[MACE-MPA-0+D3(BJ) (machine-learned potential)] WMo3S8 in Imm2, -1% biaxial strain in the (010) plane: energy relative to the unstrained cell = 4.141 meV/atom, mean in-plane stress, positive in tension = -3.795 GPa
[PET-OMAD-S (machine-learned potential)] Cr4ZnSiC2 in P-6m2, (0001) in-plane biaxial strain of -0.8%: energy relative to the unstrained cell = 1.382 meV/atom, mean in-plane stress, positive in tension = -2.684 GPa
[rigid-ion Morse (force field)] rutile tin dioxide in P4_2/mnm, +3.6% (001) biaxial strain, out-of-plane dimension fixed: energy relative to the unstrained cell = 42.36 meV/atom, mean in-plane stress, positive in tension = 14.30 GPa
[PBE] ordered Hg0.8Mg0.2Se0.2Te0.8 in I-4, uniaxial strain ∥ [110]: +1.5%, transverse dimensions constant: energy relative to the unstrained cell = 1.113 meV/atom, uniaxial stress, positive in tension = 0.756 GPa
[PET-OMAD-S (machine-learned potential)] YScAlN3 in Cm, uniaxial strain ∥ [010]: +3%, transverse dimensions constant: energy relative to the unstrained cell = 10.97 meV/atom, uniaxial stress, positive in tension = 10.07 GPa
[PBE] LuAP (LuAlO3) in R3m, (0001) in-plane biaxial strain of -2%: energy relative to the unstrained cell = 7.572 meV/atom, mean in-plane stress, positive in tension = -5.220 GPa
[r2SCAN] Heusler MgNi2In, (001) in-plane biaxial strain of -1.5% (remark: doubtful: it includes the strain energy of another functional's geometry): energy relative to the unstrained cell = -0.604 meV/atom
[PBEsol] Hf3Sn3N8 in R-3m, (11-20) in-plane biaxial strain of -1%: energy relative to the unstrained cell = 3.394 meV/atom, mean in-plane stress, positive in tension = -3.998 GPa
[GFN1-xTB (tight binding)] Al3PAs2 in Imm2, uniaxially strained by +1% along [100]: energy relative to the unstrained cell = 0.576 meV/atom, uniaxial stress, positive in tension = 0.847 GPa
[LAK] cubic BaZrO3 in Pm-3m, +2.25% shear strain between [001] and [110]: energy relative to the unstrained cell = 2.213 meV/atom, shear stress = 2.068 GPa
[EAM (force field)] TiTaMo6 in P4/mmm, uniaxially strained by +1% along [100]: energy relative to the unstrained cell = 1.360 meV/atom, uniaxial stress, positive in tension = 2.753 GPa
[SevenNet-0 (machine-learned potential)] Sb2Se2Te, two-dimensional (2D) nanosheet, biaxial in-plane strain ε = +1.5%: energy relative to the unstrained cell = 2.234 meV/atom, mean in-plane stress, positive in tension = 0.766 N/m